{"formula": "Cd2Sn2SbAs3", "sg": "C2", "case": "at 300 K", "xc": "r²SCAN+rVV10", "median MFP of heat-carrying phonons [nm]": 190, "median phonon group velocity (heat-carrying modes) [km s⁻¹]": 2.0, "median lifetime of heat-carrying phonons [ps]": 78}
{"formula": "La2WN4", "sg": "Fddd", "case": "temperature: 300 K", "xc": "r2SCAN meta-GGA", "median MFP of heat-carrying phonons [nm]": 39, "median phonon group velocity (heat-carrying modes) [km s⁻¹]": 2.5, "median lifetime of heat-carrying phonons [ps]": 14}
{"formula": "MnAl2Te4", "sg": "I-4", "case": "temperature: 600 K", "xc": "r²SCAN+rVV10", "median MFP of heat-carrying phonons [nm]": 39, "median phonon group velocity (heat-carrying modes) [km s⁻¹]": 1.8, "median lifetime of heat-carrying phonons [ps]": 18}
{"formula": "diamond-cubic germanium", "sg": "Fd-3m", "case": "temperature: 600 K", "xc": "r2SCAN meta-GGA", "median MFP of heat-carrying phonons [nm]": 120, "median phonon group velocity (heat-carrying modes) [km s⁻¹]": 2.8, "median lifetime of heat-carrying phonons [ps]": 41}
{"formula": "Hf2Pt2InBi", "sg": "I-42d", "case": "temperature: 600 K", "xc": "r2SCAN meta-GGA", "median MFP of heat-carrying phonons [nm]": 35, "median phonon group velocity (heat-carrying modes) [km s⁻¹]": 2.0, "median lifetime of heat-carrying phonons [ps]": 14}
{"formula": "Na2VOF4", "sg": "C2/c", "case": "temperature: 300 K", "xc": "r²SCAN+U", "median MFP of heat-carrying phonons [nm]": 8.0, "median phonon group velocity (heat-carrying modes) [km s⁻¹]": 2.5, "median lifetime of heat-carrying phonons [ps]": 2.4}
{"formula": "LaYO2Te", "sg": "I4mm", "case": "temperature: 300 K", "xc": "r2SCAN meta-GGA", "median MFP of heat-carrying phonons [nm]": 10, "median phonon group velocity (heat-carrying modes) [km s⁻¹]": 2.5, "median lifetime of heat-carrying phonons [ps]": 5.2}
{"formula": "Ni2P2Se3S3", "sg": "P1", "case": "at 300 K", "xc": "r²SCAN+rVV10", "median MFP of heat-carrying phonons [nm]": 84, "median phonon group velocity (heat-carrying modes) [km s⁻¹]": 3.1, "median lifetime of heat-carrying phonons [ps]": 24}
{"formula": "BiGa2AlSe6", "sg": "C2/c", "case": "at 300 K", "xc": "r²SCAN+rVV10", "median MFP of heat-carrying phonons [nm]": 15, "median phonon group velocity (heat-carrying modes) [km s⁻¹]": 1.2, "median lifetime of heat-carrying phonons [ps]": 12}
{"formula": "Sc3O2F5", "sg": "Pnma", "case": "at 300 K", "xc": "r2SCAN meta-GGA", "median MFP of heat-carrying phonons [nm]": 14, "median phonon group velocity (heat-carrying modes) [km s⁻¹]": 3.7, "median lifetime of heat-carrying phonons [ps]": 3.3}
{"formula": "lithium aluminum selenide", "sg": "Pna2_1", "case": "temperature: 300 K", "xc": "r2SCAN meta-GGA", "median MFP of heat-carrying phonons [nm]": 160, "median phonon group velocity (heat-carrying modes) [km s⁻¹]": 2.2, "median lifetime of heat-carrying phonons [ps]": 62}
{"formula": "La3Ga5ZrO14", "sg": "P321", "case": "at 300 K", "xc": "r2SCAN meta-GGA", "median MFP of heat-carrying phonons [nm]": 5.8, "median phonon group velocity (heat-carrying modes) [km s⁻¹]": 2.2, "median lifetime of heat-carrying phonons [ps]": 2.6}
{"formula": "ZnInGeAs3", "sg": "Cm", "case": "temperature: 300 K", "xc": "r²SCAN+rVV10", "median MFP of heat-carrying phonons [nm]": 190, "median phonon group velocity (heat-carrying modes) [km s⁻¹]": 2.4, "median lifetime of heat-carrying phonons [ps]": 75}
{"formula": "Ag2PdCr2S6", "sg": "C2/m", "case": "temperature: 300 K", "xc": "r2SCAN meta-GGA", "median MFP of heat-carrying phonons [nm]": 20, "median phonon group velocity (heat-carrying modes) [km s⁻¹]": 2.6, "median lifetime of heat-carrying phonons [ps]": 7.8}
{"formula": "CoMnCr4S8", "sg": "F-43m", "case": "at 600 K", "xc": "r2SCAN meta-GGA", "median MFP of heat-carrying phonons [nm]": 79, "median phonon group velocity (heat-carrying modes) [km s⁻¹]": 3.2, "median lifetime of heat-carrying phonons [ps]": 18}
{"formula": "Li2GeO3", "sg": "Cmc21", "case": "at 300 K", "xc": "r2SCAN meta-GGA", "median MFP of heat-carrying phonons [nm]": 50, "median phonon group velocity (heat-carrying modes) [km s⁻¹]": 3.3, "median lifetime of heat-carrying phonons [ps]": 15}